GaSBr, two-dimensional (2D) nanosheet, fixed CrSBr cell
functional: GGA-PBE
mean electron mass: 0.63 m_e

Ga2AlSbAs2 in Cm, +1% biaxial strain in the (001) plane
functional: SCAN
mean electron mass: 0.05 m_e